DFT results

An isolated sheet of Sc$_{2}$O$_{2}$ClBr in Pmm2 (1L) was studied in r²SCAN+D3(BJ) (remark: doubtful), where its E$_{vac}$ − E$_{CBM}$ equals 3.94 eV. RbAgO2 in C2/c was studied in HSE06, where its formation energy from the elements equals -0.53 eV per atom. A (001)-oriented surface of TaNiGe in Pnma (10.7 Å thin film) was studied in PBEsol, where its E$_{vac}$ − E$_{F}$ equals 4.31 eV. CdHg$_{2}$Zn$_{3}$Te$_{6}$ in P31m was studied in HSE06, where its average volume per atom equals 32.1 Å3/atom. Within PBEsol, niobium-site titanium (site 1 of 2) in NbRh in P2/m (site fraction 1/12) is found to have a ΔE$_{sub}$ of -0.51 eV. Pd2Ni2AgIn5 in P3m1 was studied in r²SCAN, where its unit-cell parameter a equals 4.435 angstrom, its length of lattice vector c equals 10.88 angstrom, its density ρ equals 9.068 g/cm3, its average nearest-neighbor distance equals 2.664 angstrom and its shortest interatomic distance equals 2.612 angstrom. Within HSE06, germanium-site bismuth in Zn$_{2}$GeO$_{4}$ in I4$_{1}$/amd (site fraction 1/4) (remark: doubtful) is found to have a calculated largest E$_{g}$ near the Fermi energy of 0.647 eV, a total spin magnetic moment of the cell of 0.500 Bohr magnetons and a largest atomic spin magnetic moment of 0.090 Bohr magnetons. When undoped Zn2GeO4 (R-3) is measured, the band gap is 4.68 eV. A (11$\bar{2}$0)-oriented surface of Sc$_{2}$SeS in P6$_{3}$/mmc (3.7 Å thin film) was studied in PBEsol, where its density of electronic states g(E) within roughly 0.4 eV on either side of the Fermi level equals 0.686 states/eV per atom. Within PBEsol, Ga$_{3}$Al$_{3}$Sb$_{2}$PAs$_{3}$ in Cm is found to have a theoretical Vickers hardness (H$_{v}$, empirical model) of 5.755 GPa, a longitudinal wave velocity of the polycrystalline aggregate of 5.096 km/s, a polycrystalline shear wave velocity of 2.905 km/s and an elastic Debye temperature θ$_{D}$ of 332.4 K. Within PBEsol, the (101) surface of AuGaSe2 in I-42m (10.3 Å film) is found to have a surface energy per unit area of 0.30 J m-2. Within LDA, a (110)-oriented surface of Ga$_{2}$NP in Pmc2$_{1}$ (9.1 Å thin film) is found to have an E$_{vac}$ − E$_{CBM}$ of 4.25 eV. Within r²SCAN, silver-site gold (next to 2 Ag, 5 Al and 5 Cu) in AgCu$_{2}$Al in Pm (x_Au = 25%) is found to have a density of electronic states g(E) within roughly 0.4 eV on either side of the Fermi level of 0.255 states/eV per atom. cubic SrTiO$_{3}$ was studied in r²SCAN, where its calculated largest E$_{g}$ near the Fermi energy equals 2.299 eV and its calculated HOMO-LUMO energy gap ΔE$_{HL}$ equals 2.299 eV. In experiments on SrTiO3 (Pm-3m), the band gap is 3.2 eV (bulk). Gold-site lithium (12-fold site) in MgAu$_{5}$Bi in P4/mmm (site fraction 1/20) was studied in HSE06, where its density of electronic states g(E) within roughly 0.4 eV on either side of the Fermi level equals 0.303 states/eV per atom. Within HSE06, magnesium-site beryllium in MgHg$_{2}$Zn$_{2}$Se$_{5}$ in I$\bar{4}$m2 (site fraction 1/5) is found to have a calculated largest E$_{g}$ near the Fermi energy of 1.336 eV and a calculated HOMO-LUMO energy gap ΔE$_{HL}$ of 1.336 eV. A neutral missing aluminum atom (next to 4 Pt and 3 Ru) in Ru$_{3}$Pt$_{4}$NiAl$_{4}$ in Cm (36-atom cell, chemical potentials of the pure elements) was studied in r²SCAN, where its energy of formation equals 3.27 eV. Zinc-site gallium in Nb$_{4}$ZnC$_{2}$P in P$\bar{6}$m2 (site fraction 1/4) was studied in PBEsol, where its ΔE$_{sub}$ equals -0.76 eV. A (100)-oriented surface of V$_{2}$WCr$_{3}$ in Cmmm (8.3 Å thin film) was studied in PBEsol, where its density of electronic states g(E) within roughly 0.2 eV on either side of the Fermi level equals 0.955 states/eV per atom. A neutral missing barium atom in BaPt$_{2}$Sb$_{2}$ in C2/m (40-atom cell, chemical potentials of the pure elements) was studied in PBEsol, where its energy of formation equals 3.79 eV. Within r²SCAN, Lu substituting for Sr in tetragonal SrHfO3 in I4/mcm (1 in 6) (remark: doubtful: the cell's symmetry or starting geometry may have kept it from a lower structure) is found to have a mean distance between the dopant and its 8 nearest neighbours of 2.588 angstrom. The (100) surface of HfZrBi in Pnma (11.2 Å film) was studied in HISS+SOC, where its calculated bandgap equals 0.00 eV. orthorhombic perovskite CaZrO$_{3}$ was studied in r²SCAN+rVV10, where its formation energy from the elements equals -3.65 eV per atom. In the lab, CaZrO3 (Pnma) shows a formation enthalpy of -1766.9 kJ/mol (298 K). Nitrogen-site fluorine in cubic CrN (site fraction 1/16) was studied in PBEsol (remark: not the ground state), where its unit-cell parameter a equals 4.079 angstrom, its mean distance between the dopant and its 6 nearest neighbours equals 2.283 angstrom and its change in cell volume per atom equals 2.283 %. Rh3CuGa4 in I4/mmm was studied in PBEsol, where its C$_{33}$ equals 208.9 GPa, its C$_{44}$ equals 79.58 GPa, its ν$_{VRH}$ equals 0.346, its longitudinal wave velocity of the polycrystalline aggregate equals 5.081 km/s, its polycrystalline shear wave velocity equals 2.463 km/s and its elastic Debye temperature θ$_{D}$ equals 346.3 K. Within LDA, a neutral interstitial hydrogen atom in Rb$_{2}$Pt$_{3}$S$_{4}$ in Fmmm (36-atom cell, chemical potentials of the pure elements) (remark: doubtful: it includes the strain energy of another functional's geometry) is found to have an energy of formation of 0.94 eV. Y$_{3}$LaO$_{6}$ in R$\bar{3}$ was studied in LAK, where its hole effective mass (harmonic mean over directions) equals 1.977 mₑ. Within HSE06, a neutral Al-on-Y antisite in Y2Ga3Al3 in Pmmm (32-atom cell, from the pure elements) (remark: doubtful: it includes the strain energy of another functional's geometry) is found to have an energy of formation of 3.05 eV. MgLa$_{2}$Si$_{2}$ in P4/mbm was studied in r²SCAN, where its density of electronic states g(E) within roughly 0.4 eV on either side of the Fermi level equals 0.356 states/eV per atom. A free-standing 2D crystal of Ga₃TeSeS was studied in HISS+SOC (remark: doubtful), where its E$_{vac}$ − E$_{CBM}$ equals 3.31 eV. Within DD-RSH-CAM, a neutral missing arsenic atom (site 3 of 5) in Ga$_{2}$Al$_{3}$As$_{5}$ in Cm (calculated in a cell of 30 atoms) (remark: doubtful: the run may have ended in a false, metastable or unconverged electronic or spin state) is found to have a calculated largest E$_{g}$ near the Fermi energy of 1.015 eV, a calculated HOMO-LUMO energy gap ΔE$_{HL}$ of 0.000 eV, a total spin magnetic moment of the cell of 0.250 Bohr magnetons and a largest atomic spin magnetic moment of 0.043 Bohr magnetons. Within HSE06, a (11$\bar{2}$0)-oriented surface of In$_{2}$PAs in P$\bar{6}$m2 (7.7 Å thin film) (remark: doubtful: it includes the strain energy of another functional's geometry) is found to have a surface energy per unit area of 0.34 J m-2. Ir$_{4}$ZnSn$_{7}$ in Fd$\bar{3}$m (far configuration) was studied in r²SCAN+SOC (remark: doubtful: it includes the strain energy of another functional's geometry), where its pair interaction energy E$_{int}$ (negative values indicate attraction) equals -0.016 eV.